Calculated properties

formula, symmetry, system, functional, average of the two in-plane principal stresses (tension taken as positive) [GPa]
SrNb2O6 (strontium metaniobate), P-31m, "biaxially strained by -2.4% in the (0001) plane, cell otherwise fixed", GGA-PBEsol, -9.599